HfPtS2Se2 (Pm), sheared by +4.5% between the [010] and [100] axes by PET-OMAD-S+D3(BJ) (machine-learned potential) (remark: without LO-TO splitting) → top optical phonon 338 cm-1
HgSiO3 (C2/m) by PBE (remark: without LO-TO splitting) → top optical phonon 822 cm-1